Computed values

## intermediate in the aqueous cleavage of the Si-O bond of Si(SiH3)3-OH (a cluster model of silicon) by F⁻, 3 further explicit waters, etchant at 1 mol/L, associative path; at this point: adduct
B3LYP-D4/C-PCM results
Si–O distance to the leaving group: 1.851 Å
d(Si–F) of the new bond: 1.863 Å
entering group–reaction centre–leaving group bond angle: 177 deg

## intermediate in the aqueous cleavage of the Si-O bond of Si(CH3)3-OSi(OH)3 (a cluster model of a silylated oxide or low-k film) by HF with acetic acid, 3 further explicit waters, etchant at 1 mol/L, its parts already together, associative path; at this point: adduct
B3LYP-D4/C-PCM results
Si–O distance to the leaving group: 1.903 Å
d(Si–F) of the new bond: 1.920 Å
entering group–reaction centre–leaving group bond angle: 177 deg

## second intermediate in the aqueous cleavage of the Si-O bond of Si(CH3)2(OH)-OSiH3 (a cluster model of a low-k organosilicate) by HF, 3 further explicit waters, etchant at 1 mol/L, associative path; at this point: adduct
B3LYP-D4/C-PCM results
Si–O distance to the leaving group: 1.907 Å
d(Si–F) of the new bond: 1.779 Å
entering group–reaction centre–leaving group bond angle: 172 deg

## aqueous SiF3-OAs(OH)2, before any attack on the bond shown by the dash
B3LYP-D4/C-PCM results
Si–O distance to the leaving group: 1.585 Å

## transition state in the aqueous cleavage of the Si-O bond of Si(CH3)3-OSiH3 (a cluster model of a low-k organosilicate) by H2PO4⁻, 3 further explicit waters, etchant at 1 mol/L, direct path with no adduct; at this point: Si-O forms and Si-O breaks
B3LYP-D4/C-PCM results
Si–O distance to the leaving group: 2.487 Å
imaginary frequency (absolute value): 117 cm-1
d(Si–O) of the forming bond: 1.792 Å
attack angle relative to the bond to the leaving group: 170 deg

## the second transition state in the aqueous cleavage of the Si-O bond of Si(OH)2F-OSi(OH)3 (a cluster model of SiO2) by HF, 3 further explicit waters, etchant at 1 mol/L, associative path; at this point: H transfer
B3LYP-D4/C-PCM results
Si–O distance to the leaving group: 1.821 Å
imaginary frequency (absolute value): 531 cm-1

## product complex of the gas-phase ligand exchange Ir(acac)(CO)2 + SiH2Cl2 → IrCl(CO)2 + SiH2ClOC(CH3)(CHC(CH3)(O)), singlet; acac: acetylacetonate
ωB97X-D3(BJ) results
Si-O internuclear distance for the bond formed in going from reactants to products: 1.71 Å
bond order (Mayer) of the Si–O bond formed on going from reactants to products: 1.60

## the second transition state in the aqueous cleavage of the Si-O bond of Si(NH2)3-OSiH3 (a cluster model of silicon oxynitride) by water (helped by H3PO4), 3 further explicit waters, etchant at 1 mol/L, associative path; at this point: H transfer
B3LYP-D4/C-PCM results
Si–O distance to the leaving group: 1.705 Å
imaginary frequency (absolute value): 849 cm-1

## the first transition state in the aqueous cleavage of the Si-O bond of Si(OH)3-OZr(OH)3 (a cluster model of a silicate of Zr) by HF with H3O⁺, 3 further explicit waters, etchant at 1 mol/L, its parts already together, associative path; at this point: Si-F forms
B3LYP-D4/C-PCM results
Si–O distance to the leaving group: 1.634 Å
imaginary frequency (absolute value): 176 cm-1
d(Si–F) of the forming bond: 2.159 Å
attack angle relative to the bond to the leaving group: 84 deg

## third transition state in the aqueous cleavage of the Si-O bond of SiH-O at a corner of the cage Si4O6, whose other corners bear H (a cluster model of hydrogen silsesquioxane) by water (helped by H3PO4), 3 further explicit waters, etchant at 1 mol/L, associative path; at this point: Si-O breaks
B3LYP-D4/C-PCM results
Si–O distance to the leaving group: 1.776 Å
imaginary frequency (absolute value): 37 cm-1

## gaseous SiOClBr⁻, doublet, anion of: bromochlorooxosilicon
ωB97X-D3(BJ) results
Si–O distance: 1.542 Å
Si–Cl distance: 2.154 Å
Si–Br distance: 2.342 Å
bromine–silicon–chlorine angle: 100 deg
bromine–silicon–oxygen angle: 115 deg
chlorine–silicon–oxygen angle: 115 deg

## first intermediate on the reaction profile for Si-O bond breaking in water with HF as the etchant (SiO2 represented by the Si(OH)3-OSi(OH)3 cluster), 3 further explicit waters, etchant at 1 mol/L, associative path; at this point: adduct
B3LYP-D4/C-PCM results
Si–O distance to the leaving group: 1.724 Å
d(Si–F) of the new bond: 1.740 Å
entering group–reaction centre–leaving group bond angle: 178 deg